DFT results

According to LDA, a sheet of HfBiTe has an average DOS within approximately ±0.2 eV of the Fermi level of 0.459 states/eV per atom.